First-principles data

Crystal  Case  Method  Remark  Minimum Mg–C bond length [Å]  Mg-C bond length (max) [Å]  Distance from Mg to the nearest surface O atom [Å]  d_max(Mg–O) to the surface [Å]  Height above the topmost non-hydrogen atom of the adsorbate-free surface [Å]
Al₂O₃ (amorphous, 7.2 surface OH per nm²)  Mg atom (bonded to 2 C, and to 4 O of the surface) of intact adsorbed MgCp2, 0.90 nm⁻² coverage  r2SCAN+rVV10  one small patch, and a learned potential made the glass; the surface is metastable, as it has a lower form; partly dissociated, with a bond stretched by over 18%; a bond of the surface opens  2.29  2.47  2.03  2.27  -0.5